DFT results

| Formula | System | Theory | Remark | Result |
|---|---|---|---|---|
| InGaZnO4 (amorphous) | H atom (neighbours Zn at 1.61 Å (which has 4 O), In at 1.98 Å (4 O); nearest O at 2.42 and 2.44 Å) with the most spin in its sphere at interstitial H (charge 0; as H on metal; nearest metals Zn at 1.6 Å, In at 2.0 Å, Zn at 2.5 Å, Zn at 2.7 Å and Ga at 3.0 Å) | LAK on r2SCAN geometries | a learned potential made the glass; the structure isn't a minimum in HSE06; this form is never the stable one in HSE06 | net s spin on the atom (in its PAW sphere) 0.120 electrons |
| amorphous mixed oxide of indium, gallium and zinc in the atomic proportions 5:1:6 | O atom (neighbours Zn at 2.02 Å (which has 4 O), In at 2.08 Å (5 O), In at 2.33 Å (4 O), In at 2.36 Å (6 O); 4.62 Å from the defect) at an O vacancy holding one H (charge 0; as H on metal; the missing O was bonded to 3 In and 1 Zn; nearest metals Zn at 1.9 Å, In at 2.5 Å, Zn at 2.6 Å, In at 2.6 Å and In at 2.8 Å) | HSE06 on r2SCAN geometries | a learned potential made the glass; the structure isn't a minimum in HSE06; it may ionize in a larger cell; this form is never the stable one in HSE06 | net s spin on the atom (in its PAW sphere) 0.010 electrons; net p spin on the atom (in its PAW sphere) 0.034 electrons |
| amorphous In-Zn mixed oxide with a molar In-to-Zn ratio of 2:1 | In atom (neighbours O at 2.12, 2.14, 2.14, 2.14 and 2.18 Å; nearest metal Zn at 3.18 Å; 4.81 Å from the defect) at an O vacancy holding one H (charge 0; as H on metal; the missing O was bonded to 2 In and 1 Zn; nearest metals In at 2.0 Å, In at 2.0 Å, Zn at 3.0 Å, Zn at 3.3 Å and In at 3.7 Å) | LAK on r2SCAN geometries | a learned potential made the glass; it may ionize in a larger cell; this form is never the stable one in HSE06 | net s spin on the atom (in its PAW sphere) 0.002 electrons; net p spin on the atom (in its PAW sphere) 0.000 electrons; net d spin on the atom (in its PAW sphere) 0.000 electrons |
| amorphous mixed oxide of indium, gallium and zinc in the atomic proportions 1:2:1 | O atom (neighbours Ga at 1.80 Å (which has 3 O), Ga at 1.80 Å (4 O); 2.93 Å from the defect) at an O vacancy (charge +1; the missing O was bonded to 3 Ga; nearest metals Ga at 1.8 Å, Ga at 1.8 Å, Ga at 2.4 Å, Ga at 3.3 Å and Zn at 3.4 Å) | LAK on r2SCAN geometries | a learned potential made the glass; this form is never the stable one in HSE06 | net s spin on the atom (in its PAW sphere) 0.006 electrons; net p spin on the atom (in its PAW sphere) 0.105 electrons |